DFT results

tetragonal Ga₂PAs (space group P4̄m2), cell parameters taken from In₂PAs; GFN1-xTB (tight binding); incompressibility: 28 GPa